formula; space group; system; theory; remark; result
Co2Ni2Cu; R3m, No. 160; ε_biax = +1.5% in the (0001) plane; LDA; doubtful; strain normal to the (0001) plane -0.923 %
ScPb2TaO6; Pmm2, No. 25; ε_biax = +0.5% in the (001) plane; HSE06; -; calculated band gap 3.5 eV
Gd2Ir3Ga9; Cmcm; -; PBE+U; -; net magnetic moment 0.0 μB per atom
Pt3Cd3Ge2; Pmm2, No. 25; -; PBE; -; calculated band gap 0.0 eV